Simulation summary

Pca2₁ ZrO2 with 12.5% La on cation sites and compensating vacancies on 3.12% of O sites, dopants filling adjacent cation planes perpendicular to the b axis in turn, Zr28La4O62 supercell, cell shape and volume relaxed to zero stress | r2SCAN+rVV10 | effective coordination number of La: 6.9 | mean bond length of La: 2.402 Å | effective coordination number of Zr: 6.5 | mean bond length of Zr: 2.144 Å | effective coordination number of O: 3.3 | mean bond length of O: 2.159 Å